Simulation summary

crystal, symmetry, functional, result
NiPt3S4, P42/m, r2SCAN, modulus of rigidity 52 GPa; Young's modulus E 140 GPa
K2NaMoO3F3, R3, r2SCAN+rVV10, E_form -2.73 eV per atom